First-principles data

Within vdW-DF2, monoclinic Ge<sub>2</sub>BiGaTe<sub>5</sub> [Cm] (remark: doubtful) is found to have a conduction-band effective mass of 0.56 m₀. monoclinic Sb<sub>3</sub>AsO<sub>2</sub>S<sub>4</sub> [Cm] was studied in r²SCAN+D3(BJ), where its conduction-band effective mass equals 0.33 m₀. rhombohedral CsK<sub>2</sub>InCl<sub>6</sub> [R-3] was studied in GGA-PBEsol, where its conduction-band effective mass equals 0.70 m₀. Within optB88-vdW, monoclinic PNO<sub>2</sub>Cl<sub>6</sub> [C2/m] (remark: doubtful) is found to have a conduction-band effective mass of 5.99 m₀. rhombohedral InAlSe<sub>2</sub> [R3m] was studied in TASK (remark: doubtful: the gap is so narrow that the bands may be inverted), where its conduction-band effective mass equals 0.29 m₀. monoclinic Al<sub>2</sub>Ga<sub>2</sub>N<sub>3</sub>P [Cm] was studied in r²SCAN, where its conduction-band effective mass equals 0.22 m₀. Within GGA-PBEsol, rhombohedral BaSrTe<sub>2</sub> [R3m] is found to have a conduction-band effective mass of 0.46 m₀. Within GGA-PBEsol, rhombohedral Cu<sub>3</sub>VSe<sub>3</sub>Te [R3m] is found to have a conduction-band effective mass of 1.43 m₀. NbIrSn [F-43m] was studied in DFT-LDA, where its conduction-band effective mass equals 0.22 m₀. Within GGA-PBEsol, tetragonal Li<sub>3</sub>Ag<sub>3</sub>In<sub>2</sub>Al<sub>4</sub>Se<sub>12</sub> [I-4] is found to have a conduction-band effective mass of 0.18 m₀. tetragonal BaSrSn<sub>2</sub>N<sub>4</sub> [I-4] was studied in GGA-PBEsol, where its conduction-band effective mass equals 0.24 m₀. Within r²SCAN+D3(BJ), InSb3STeSe4 [Cm] is found to have a conduction-band effective mass of 0.30 m₀. Within r²SCAN, tetragonal Zr<sub>2</sub>N<sub>2</sub>O [I4/mmm] (remark: doubtful) is found to have a conduction-band effective mass of 0.37 m₀. triclinic SrAg<sub>2</sub>SiSSe<sub>3</sub> [P1] was studied in r²SCAN, where its conduction-band effective mass equals 0.23 m₀. Within AM05+U+SOC, MgCd2BeS4 [Pm] is found to have a conduction-band effective mass of 0.21 m₀. tetragonal MgAs<sub>2</sub> [I4<sub>1</sub>22] was studied in PBEsol+D3, where its conduction-band effective mass equals 0.12 m₀. CdHgZn2Te4 [I-4] was studied in DFT-LDA, where its conduction-band effective mass equals 0.05 m₀. Within GLLB-SC, orthorhombic B<sub>4</sub>P<sub>2</sub>AsSb [Pmm2] is found to have a conduction-band effective mass of 0.31 m₀. monoclinic GeZr<sub>2</sub>O<sub>6</sub> [Cm] was studied in GGA-PBEsol, where its conduction-band effective mass equals 0.68 m₀. Within OFR2, Ca2PbSe3 [P-3m1] is found to have a conduction-band effective mass of 0.26 m₀. Cd2Zn2TeS3 [Cm] was studied in r²SCAN+D4, where its conduction-band effective mass equals 0.15 m₀. Within TASK, trigonal AlAsSiS [P3m1] is found to have a conduction-band effective mass of 0.58 m₀. rhombohedral Mg<sub>3</sub>BeS<sub>2</sub>Se<sub>2</sub> [R3m] was studied in r²SCAN, where its conduction-band effective mass equals 0.27 m₀. Within MGGAC, orthorhombic Al<sub>3</sub>P<sub>2</sub>As [Imm2] (remark: doubtful) is found to have a conduction-band effective mass of 0.33 m₀. trigonal CdGa<sub>2</sub>HfO<sub>6</sub> [P-3m1] was studied in rVV10, where its conduction-band effective mass equals 0.27 m₀. Within optB86b-vdW, orthorhombic Li<sub>6</sub>TePo<sub>2</sub> [Immm] (remark: doubtful) is found to have a conduction-band effective mass of 0.36 m₀. Within TASK, TlCsI2 [R3m, No. 160] is found to have a conduction-band effective mass of 0.54 m₀. Within LMBJ, cubic LiTiPtIn [F-43m] is found to have a conduction-band effective mass of 2.72 m₀. Within HLE17, tetragonal K<sub>4</sub>H<sub>3</sub>F [I4/mmm] is found to have a conduction-band effective mass of 0.88 m₀. Within rSCAN, tetragonal KMg<sub>2</sub>GaO<sub>4</sub> [I-42m] is found to have a conduction-band effective mass of 0.36 m₀. orthorhombic In<sub>4</sub>GaPAs<sub>4</sub> [Imm2] was studied in r²SCAN+SOC (remark: doubtful: the gap is so narrow that the bands may be inverted), where its conduction-band effective mass equals 0.02 m₀. trigonal Mg<sub>2</sub>SrS<sub>3</sub> [P-3m1] was studied in DFT-LDA, where its conduction-band effective mass equals 0.42 m₀.